Compound; Space group; Case; Method; Remark; Result
non-crystalline In–Ga–Zn oxide with [In]:[Ga]:[Zn] = 3:2:1; -; "O atom (bonded to 2 In and 1 Ga; to 3 In without the defect; 2.44 Å from the defect) at interstitial H (charge -1; as H on metal; nearest metals In at 1.8 Å, In at 1.9 Å, Zn at 3.0 Å, In at 3.2 Å and Ga at 3.2 Å)"; HSE06 on r2SCAN geometries; "such values missed their lab check; a learned potential made the glass; usually not the lowest form at this charge; includes a lasting rearrangement of the glass"; nuclear quadrupole coupling constant C_Q of ¹⁷O 5.80 MHz
Co; #225; in shear on (111) along [1-10], other stresses relaxed; GGA-PBEsol; -; "separation of the neighboring cobalt atoms pulled apart most when sheared to 14% strain 2.614 angstrom; separation of the neighboring cobalt atoms pulled apart most when sheared to 17.5% strain 2.663 angstrom"
Ti2AlC; #194; diffusion of interstitial argon, on the way Ar takes a site of Al and pushes that atom out; RPBE on rescaled r2SCAN geometries; "not checked against measurements; one hop wasn't confirmed by a DFT saddle, so a barrier may be higher; a lower path may have been missed"; "diffusion barrier in the (001) plane without zero-point correction 0.50 eV; ZPE-corrected (001) in-plane migration barrier (ZPE from r2SCAN) 0.47 eV"
α-Al2O3 (0001) (hydroxylated, bridging OH: 15.3 nm⁻²); -; "C atom (in a molecule with no bond to the surface; bonded to 3 H and Si; one of 3 alike) of intact adsorbed SiMe3(NMe2), coverage 0.73 per nm²"; PBEsol ΔSCF on r2SCAN+rVV10 geometries; its lab check passed, but had no case like this; BE(C 1s) relative to E_vac of the surface prior to adsorption (single-line experimental calibration) 288.89 eV
gaseous SiEt(OMe); -; name: ethyl(methoxo)silicon; binary-encounter-Bethe (BEB) theory on G0W0 levels//ωB97X-D3(BJ); not checked against measurements; "total cross section for ionization by electron impact at 10 eV 0.401 Å²; total cross section for ionization by electron impact at 12 eV 0.942 Å²; total cross section for ionization by electron impact at 15 eV 2.49 Å²; total cross section for ionization by electron impact at 20 eV 5.75 Å²; total cross section for ionization by electron impact at 30 eV 10.4 Å²; total cross section for ionization by electron impact at 50 eV 13.9 Å²"
WC; P-6m2; Au on C's site; PBEsol on r2SCAN geometries; not checked against measurements; defect formation energy of dissolved Au, carbon chemical potential from diamond, Au from its bulk 9.76 eV
amorphous In-Ga-O with In:Ga = 2:1; -; "In atom (bonded to 6 O; 3.49 Å from the defect) at interstitial H (charge -1; as a hydroxyl; nearest metals Ga at 2.3 Å, In at 2.4 Å, In at 2.5 Å, In at 2.7 Å and In at 2.8 Å)"; r²SCAN; "not checked against measurements; a learned potential made the glass; it may ionize in a larger cell; metals trap two of the electrons, and in HSE06 such forms are almost never as stable as charge +1; without the cell's charged background, about 0.2 eV higher per unit of positive charge; with the core hole its sign may differ"; "In 1s binding energy shift in the initial-state approximation, relative to the In mean in the pristine film 0.06 eV; ΔEB(In 1s, initial state) with respect to the same site in the defect-free cell -0.19 eV"
polar orthorhombic ZrO2 (space group Pca2_1) with 6.25% of the cations replaced by Ta and 3.12% of the anions replaced by N; -; stress-free, one quasi-random Zr30Ta2O62N2 cell, lowest unconstrained path found for polarization reversal in 32 formula units; GGA-PBEsol; not checked against measurements; polarisation switching barrier 41.8 meV per formula unit
Ga3AlP4; P-43m; Ge on Al's site, an ordered alloy; HSE; "a less sure level; may be too deep; this method missed its lab check"; "(+/0) thermodynamic transition level above the valence band edge 2.19 eV; (+/0) thermodynamic transition level below the conduction band edge 0.09 eV"
TiN(111) (1 ML NH on the next-layer N sites); -; "band of the antisymmetric Ti-N stretch of NH bonded to three Ti (mixed with the Ti-N stretch of NH bonded to three Ti; 19 modes per cell), 0.9 nm² cell"; rev-vdW-DF2; "not checked against measurements; an idealized termination; less sure, as it couples to atoms that were held"; IR intensity per cell from the dynamic dipole normal to the surface 0.0 km/mol
alpha-Ta; -; germanium–vacancy pair moving on the tantalum sublattice, path: the lowest for long-range travel; RPBE; -; migration barrier Em 0.82 eV
reaction Cu(dmap)2* → Cu(CH3N(CH3)CH2C(CH3)O)(dmap)* + H* on Al/Cu-terminated θ-CuAl2(101); -; dmap: 1-dimethylamino-2-propoxide; r2SCAN+rVV10//rev-vdW-DF2; "the same calculation in rev-vdW-DF2 missed its lab check; the barrier may be far too high, as the path may not begin at the reactant's lowest pose; it probably has a faster way to split"; apparent activation barrier, referenced to the gas-phase reactant -2.60 eV
surface-hydroxylated m-HfO2(001) (7.6 OH_br/nm²); -; "surface O atom (bonded to H and 2 Hf, and to Hf of the adsorbate; 0.1 Å above the adsorbate-free surface's top heavy atom) beside intact adsorbed HfCl4, coverage 0.95 per nm²"; r2SCAN+rVV10; partly dissociated, with a bond stretched by over 18%; "d(O–H) 0.97 angstrom; minimum O–Hf bond length 2.25 angstrom; maximum bond distance r_max(O–Hf) 2.26 angstrom; surface–adsorbate O–Hf bond length 2.21 angstrom"
monoclinic ZrO2; P21/c; Cl on O's site next to Sc on Zr's site, charge -1, spin 1/2, on the O site with 3 Zr at a mean 2.09 Å, about C1 symmetry, nucleus: Zr with 7 O at 2.05 to 2.30 Å, 3.29 Å from the atom with the most spin; DD-PBE0 on HSE06 geometries; "hardly checked against measurements for such a metal; much of the isotropic part may be the PAW potential's error; the isotropic part is numerically unsure by about 3 MHz; the orbital term is left out, and may be large; the isotropic part lacks core polarization"; isotropic hyperfine parameter a for zirconium-91 5.69 MHz
SiI2OCH3* on NbSi2(10-12) (Si-terminated) with 11.7 O per nm² pre-adsorbed; -; 1.53 nm² cell; RPBE//rev-vdW-DF2; "the same calculation in rev-vdW-DF2 missed its lab check on clean surfaces; the surface itself rearranges; the layer rearranges into a lower form than its reference; may include a further rebuilding of the surface"; formation energy, gas references CH4, H2O, SiH4, HI and H2 -1.08 eV
Al(CH3)3Cl(ads) → Al(CH3)3(ads) + Cl(ads) on the Ni(111) surface; -; -; RPBE//rev-vdW-DF2; "this method puts whole depositions too far uphill; a bond is so stretched that an adsorbate may be little more than its pieces"; reaction energy E_rxn, non-interacting separate adsorbates -0.18 eV
ordered Hf0.5Zr0.5O2; #7; nearest-neighbor W_Hf–H_i pair, net spin 2 μB at charge +1 and 1 μB at charge 0, in a metastable form at charge +1; HISS; "a lower electronic state was found; such values missed their lab check"; vertical photoionization energy for electron emission from charge state 0 5.65 eV
amorphous In-Ga oxide (In:Ga = 1:2); -; "Ga atom (bonded to 5 O; 3.26 Å from the defect) at an O vacancy holding one H (charge +1; as H on metal; the missing O was bonded to 1 In and 2 Ga; nearest metals Ga at 1.8 Å, Ga at 1.9 Å, In at 2.1 Å, Ga at 3.0 Å and Ga at 3.3 Å)"; r²SCAN; "such values missed their lab check; a learned potential made the glass"; "C_Q(⁷¹Ga) 11.5 MHz; electric-field-gradient (EFG) asymmetry η 0.64"
amorphous In-Ga-Zn oxide (In:Ga:Zn = 2:1:3); -; "Ga atom (bonded to 5 O; 2.60 Å from the defect) at interstitial H (charge +1; as a hydroxyl; nearest metals In at 2.5 Å, In at 2.6 Å, Ga at 2.6 Å, Zn at 2.7 Å and In at 2.7 Å)"; LAK on r2SCAN geometries; "such values missed their lab check; a learned potential made the glass"; C_Q(⁷¹Ga) -16.1 MHz
Na interstitial in a-Ru50Zr50; -; relaxed from the largest voids, mean over sites; RPBE on r2SCAN geometries; "the same calculation in r2SCAN missed its lab check; a learned potential made the glass; single hops understate the barrier to diffusion"; minimum migration energy for one hop 1.38 eV
hydrogen interstitial defect in amorphous In-Sn-Zn oxide of metal composition In:Sn:Zn = 4:1:1; -; 18 sampled sites that can trap electrons, Fermi level at the conduction band minimum; DD-PBE0; "a learned potential made the glass; not checked against measurements"; fraction of sites for which q = +1 is the stable charge state 100 %
SiH3CH3 adsorbed on Si-terminated IrSi(011) (axes b < a < c) precovered with 2.5 CH2CHCH2 per nm²; -; 1.57 nm² cell; rev-vdW-DF2; -; "total net Bader charge summed over the adsorbate atoms -0.01 e; ΔΦ (after minus before adsorption) 0.10 eV; maximum harmonic vibrational wavenumber of the adsorbate 3021 cm⁻¹"
bilayer of ZrSSe (S-Zr-Se from the bottom) in AbC BaC stacking; -; sites lettered from the bottom, anions in capitals; LDA; not checked against measurements; "relative stacking energy (AbC AcB set to zero) -5.25 meV per unit cell; interlayer spacing d (between the facing atomic planes) 2.899 angstrom; potential step ΔV (upper minus lower vacuum) -186.9 mV; interlayer shear mode of rigid layers 14.8 cm⁻¹; rigid-layer breathing mode frequency 38.1 cm⁻¹"
CoCl* -> Co* + Cl* on Co/Si-terminated CoSi2 (110); -; -; harmonic transition-state theory on optB88-vdW//rev-vdW-DF2; the same calculation in rev-vdW-DF2 missed its lab check on barriers; "log10 k_fwd (s⁻¹) at 200 °C 12.3; log10 k_fwd (s⁻¹) at 300 °C 12.3; log10 k_fwd (s⁻¹) at 400 °C 12.3; log10(k_rev/s⁻¹) at 300 °C, per site at unit coverages 8.1"